Calculated properties

Within DFT (r2SCAN), Hf diffusion along the Σ7 (21-30)[0001] symmetric tilt grain boundary in hcp Ru (remark: this method missed its lab check; may depend on the cell's width) is found to have a migration barrier of the pair of substitutional Hf and a vacancy on Ru sites (along [0001]) of 2.61 eV and a migration barrier of the Hf interstitial or interstitialcy (along [0001]) of 3.29 eV.